Formula  Case  Method  Remark  Result
bare cubic TaN(100), distorted  C atom (bonded to 3 H and Pt; C-Pt 2.03 Å) of intact adsorbed Pt(MeCp)Me3, coverage 0.65 per nm²  PBEsol ΔSCF on r²SCAN+rVV10 geometries  its lab check passed, but had no case like this; the thin slab distorts; the surface is metastable, as it has a lower form; partly dissociated, with a bond stretched by over 18%; the slab is probably too thin, so it may be 0.4 eV off  core-level C 1s binding energy (from the Fermi level, calibrated to one measured line) 284.58 eV
Si(100)-(2×1) with the dangling bond of every dimer atom saturated by one F  C atom (in C2H6N; bonded to 3 H and N; one of 2 alike) of reacted Ti(NMe2)4 (split into C6H18FN3Ti (with F from the slab, with no bond to the surface) and C2H6N (on Si)), surface concentration Γ = 0.85 nm⁻²  PBEsol ΔSCF on r²SCAN+rVV10 geometries  its lab check passed, but had no case like this; other products may be lower  core-level C 1s binding energy (from the vacuum level of the adsorbate-free surface, calibrated to one measured line) 291.11 eV
bare Si0.5Ge0.5(100) slab with surface dimers buckled in a p(2 × 2) pattern  C atom (bonded to H and 2 O) of intact adsorbed HCOOH, surface concentration Γ = 0.82 nm⁻²  HSE06 ΔSCF on r²SCAN+rVV10 geometries  one random arrangement of the alloy; less sure, as electrons probably drifted into a level that the hole pulls down  core-level C 1s binding energy (from the vacuum level of the adsorbate-free surface, calibrated to one measured line) 293.61 eV
hydroxylated monoclinic HfO2(-111), with 2.3 terminal OH and 2.3 bridging OH per nm²  C atom (in C6H14O2Ti; bonded to H, O and 2 C; C-O 1.45 Å, C-C 1.52 Å) of the adsorbed product of the step O-H* + O-Ti(OiPr)3* → (O)2Ti(OiPr)2* + iPrOH (earlier: Ti(OiPr)4 binds at O-H and loses OiPr as iPrOH), coverage 0.76 per nm²  HSE06 ΔSCF on r²SCAN+rVV10 geometries  its lab check passed, but had no case like this; the product may have lower forms  core-level C 1s binding energy (from the vacuum level of the adsorbate-free surface, calibrated to one measured line) 290.92 eV